First-principles data

r2SCAN meta-GGA run on monoclinic Sr-Ca compound SrCa5 in C2/m, (100)-oriented surface, t_film = 13.0 Å (remark: doubtful: it includes the strain energy of another functional's geometry) finished: E_surf = 0.48 J/m^2
DFT (PBE) run on monoclinic NaCuO2 (sodium copper oxide) in C2/m, (010)-oriented surface, t_film = 6.9 Å finished: E_surf = 1.60 J/m^2
MACE-MPA-0 (machine-learned potential) run on wurtzite CdSe in P63mc, (10-10)-oriented surface, t_film = 7.4 Å finished: E_surf = 0.23 J/m^2
DFT (PBE) run on Mg2Pt3O8 in R-3m, (0001) surface, 4.8 Å film (remark: doubtful: it includes the strain energy of another functional's geometry) finished: E_surf = 0.99 J/m^2